When Ru5Nb2GeB2 (P4/mbm, tetragonal) is calculated with r2SCAN, the quadrupole coupling size (Ge) is 32.2 MHz, the highest NQR line (Ge) is 5.37 MHz, the field gradient Vzz (B) is 0.14 ×10²¹ V/m², the field gradient's asymmetry (B) is 0.74, the quadrupole coupling size (B) is 0.139 MHz and the highest NQR line (B) is 0.075 MHz.
When BaNi2S3 (P41212) is calculated with r2SCAN, the quadrupole coupling size (Ni) is 38.7 MHz and the highest NQR line (Ni) is 20.8 MHz.
We ran r2SCAN on Ta3Al2C (P4132) and found that its quadrupole coupling size (Al) is 4.15 MHz, its highest NQR line (Al) is 1.24 MHz, its field gradient Vzz (C) is -0.77 ×10²¹ V/m² and its field gradient's asymmetry (C) is 0.00.
We ran r2SCAN+rVV10 on CsNaTl2Cl4 (Imma) and found that its quadrupole coupling size (Na) is 1.32 MHz and its highest NQR line (Na) is 0.670 MHz.